Calculations on substitutional Cu on the Si site in Si2N2O (Cmc21) (charge -2, spin 1/2, about C1 symmetry, nucleus: N with 2 Si at 1.65 Å and 1 Cu at 1.89 Å, 1.89 Å from the atom with the most spin) with HSE06 hybrid DFT yield a ¹⁴N isotropic hyperfine coupling constant of 8.31 MHz, a nitrogen-14 anisotropic hyperfine parameter (A∥ − a)/2 of 3.61 MHz, a ¹⁴N nuclear quadrupole coupling constant of -1.15 MHz, an asymmetry of the EFG tensor of 0.65, a net spin within the atom's Voronoi cell of 0.066 electrons and a PAW-sphere s spin population of the atom of 0.003 electrons.

Calculations on substitutional Mn on the Si site in beta-Si3N4 (P63/m) (charge 0, spin 3/2, about Cs symmetry, nucleus: N with 2 Si at 1.72 Å and 1 Mn at 1.83 Å, 1.83 Å from the atom with the most spin) with r2SCAN on HSE06 geometries (remark: in a test radical the isotropic part was over 25% off the all-electron value) yield a ¹⁴N isotropic hyperfine coupling constant of -2.34 MHz and a nitrogen-14 anisotropic hyperfine parameter (A∥ − a)/2 of 1.96 MHz.

With r2SCAN on HSE06 geometries, we obtain for substitutional Au paired with substitutional N in Si (charge 0, spin 1, about C3v symmetry, nucleus: N with 3 Si at 1.85 Å, part of the defect, 2.97 Å from the atom with the most spin) (remark: the ground state is unsure; in a test radical the isotropic part was over 25% off the all-electron value) a ¹⁴N isotropic hyperfine coupling constant of 0.50 MHz and a nitrogen-14 anisotropic hyperfine parameter (A∥ − a)/2 of -0.16 MHz.

With PBEsol on HSE06 geometries, we obtain for substitutional N on the O site paired with a H interstitial in alpha-Al2O3 (charge -1, spin 1/2, about C1 symmetry, nucleus: N with 4 Al at 1.82 to 1.89 Å, part of the defect, 3.55 Å from the atom with the most spin) (remark: this charge is never the stable one) a ¹⁴N isotropic hyperfine coupling constant of -0.05 MHz, a nitrogen-14 anisotropic hyperfine parameter (A∥ − a)/2 of 0.09 MHz, a ¹⁴N nuclear quadrupole coupling constant of -0.53 MHz and a net spin within the atom's Voronoi cell of 0.000 electrons.

Calculations on substitutional F on the N site paired with a vacancy on the Ga sublattice in GaN (charge +2, spin 3/2, about Cs symmetry, nucleus: N with 4 Ga at 1.94 to 1.96 Å, 2.98 Å from the atom with the most spin, mean of 2 alike) with PBEsol on HSE06 geometries (remark: a state with opposed spins is lower; the ground state is unsure) yield a ¹⁴N isotropic hyperfine coupling constant of 1.32 MHz, a nitrogen-14 anisotropic hyperfine parameter (A∥ − a)/2 of 1.13 MHz, a ¹⁴N nuclear quadrupole coupling constant of 0.25 MHz and a net spin within the atom's Voronoi cell of 0.069 electrons.

Calculations on a vacancy on the N sublattice in AlN (charge +2, spin 1/2, about C3v symmetry, nucleus: N with 4 Al at 1.82 to 1.93 Å, 3.17 Å from the atom with the most spin, mean of 3 alike) with DD-PBE0 on HSE06 geometries yield a ¹⁴N isotropic hyperfine coupling constant of 2.40 MHz, a nitrogen-14 anisotropic hyperfine parameter (A∥ − a)/2 of 0.86 MHz, a ¹⁴N nuclear quadrupole coupling constant of 0.33 MHz and a net spin within the atom's Voronoi cell of 0.017 electrons.

Calculations on a vacancy on the B sublattice paired with a H interstitial in hexagonal BN (at the measured lattice, charge -1, spin 1/2, about C2v symmetry, nucleus: N with 1 H at 1.02 Å and 2 B at 1.40 Å, 2.7 Å from the atom with the most spin) with HSE06 hybrid DFT yield a ¹⁴N isotropic hyperfine coupling constant of -6.43 MHz, a nitrogen-14 anisotropic hyperfine parameter (A∥ − a)/2 of 0.30 MHz, a ¹⁴N nuclear quadrupole coupling constant of -0.18 MHz, an asymmetry of the EFG tensor of 0.29, a net spin within the atom's Voronoi cell of -0.005 electrons and a PAW-sphere s spin population of the atom of -0.002 electrons.

Calculations on substitutional N on the O site paired with a F interstitial in alpha-quartz SiO2 (charge -1, spin 1/2, about C1 symmetry, nucleus: N with 2 Si at 1.69 to 1.73 Å, part of the defect and with the most spin) with r2SCAN on HSE06 geometries (remark: in a test radical the isotropic part was over 25% off the all-electron value) yield a ¹⁴N isotropic hyperfine coupling constant of 53.1 MHz and a nitrogen-14 anisotropic hyperfine parameter (A∥ − a)/2 of 40.3 MHz.